First-principles data

Task: estimate the HSE06 result for ordered Mg0.5Hg0.5S (space group P-4m2, #115).
Answer: calculated direct band gap 2.09 eV, crystal density 4.95 g/cm^3 and decomposition energy (negative if stable) 14 meV/atom